DFT results

amorphous InGaZnO₄ with a low mass density of 4.75 g cm⁻³, O atom (bonded to 1 In, 1 Ga and 1 Zn; 3.86 Å from the defect) at interstitial H (charge -1; as a hydroxyl; nearest metals Ga at 2.3 Å, Zn at 2.4 Å, In at 2.6 Å, Zn at 2.9 Å and In at 3.0 Å)
functional: r2SCAN
remark: such values missed their lab check; a learned potential made the glass; metals trap two of the electrons, and in HSE06 such forms are almost never as stable as charge +1
¹⁷O quadrupolar coupling constant C_Q: 4.70 MHz
EFG asymmetry parameter η: 0.33

gas-phase reaction Mo(MeCp)(CO)2(NO) + C6H5OH → Mo(OC6H5)(CO)2(NO) + MeCpH, second reactant: a molecular model of a phenolic hydroxyl; surface modeled: an oxidised carbon mask, or a resist; MeCpH: 1-methylcyclopentadiene
functional: transition-state theory with Eckart tunneling on PBE0-D3(BJ)//ωB97X-D3(BJ)
remark: not checked against measurements
log10 k_HPL at 100 °C (k in cm³/molecule/s): -30.5
log10 k_HPL at 200 °C (k in cm³/molecule/s): -27.4
log10 k_HPL at 300 °C (k in cm³/molecule/s): -25.4
log10 k_HPL at 400 °C (k in cm³/molecule/s): -24.0